Simulation summary

Crystal, Symmetry, Method, Remark, Energy of formation [eV/atom]
Cs2GaH4F, P4/mmm, PBEsol, -, -0.68
HfTi2C, "Cmmm, No. 65", WC, doubtful: it includes the strain energy of another functional's geometry, -0.46
BaCaAsBr, "R-3m, No. 166", HSE06, doubtful: it includes the strain energy of another functional's geometry, -1.76
Ta2Nb3Te4, "Cm, No. 8", r²SCAN, doubtful: it relaxed to a cell whose proportions differ from the given one's by over 8%, -0.36